Calculated properties

r2SCAN run on PdGeF6 (R-3m) (remark: doubtful: it relaxed to a cell whose proportions differ from the given one's by over 8%) finished: m_e* = 0.94 m0
r²SCAN-L run on tetragonal Mg1 O2 Sr1 (P4/nmm) finished: m_e* = 0.57 m0